gaseous GaCl2(StBu)⁻, doublet, anion of: (tert-butanethiolato)dichlorogallium by ωB97X-D3(BJ) => smallest gallium–chlorine internuclear separation (central atom to ligand) 2.256 Å, maximum Ga–Cl distance (central atom to ligand) 2.282 Å, Ga–S distance 2.295 Å, ∠Cl–Ga–Cl 108 degrees, smallest chlorine–gallium–sulfur angle 103 degrees, largest Cl–Ga–S bond angle 111 degrees